DFT results

crystal; symmetry; system; method; occupied surface-state energy relative to the VBM [eV]; mean of the two principal surface stresses (tension positive) [N/m]
monoclinic hafnium vanadium oxide (HfVO4); #12; (001) slab, top layer O, then O and HfV; r2SCAN+U; 0.34; 0.9
(111)-oriented monoclinic C4H4BrCsN2O3 surface; #14; top layer H, then OHBr; r2SCAN+rVV10; 0.88; 0.0
monoclinic magnesium vanadium oxide (Mg2V2O7); #15; (011) slab, top layer 2 O, then O; DFT (r2SCAN); 0.31; 0.6
(100)-oriented monoclinic YScGeO5 surface; #15; top layer O, then O and YScGeO; DFT (r2SCAN); 0.14; 2.0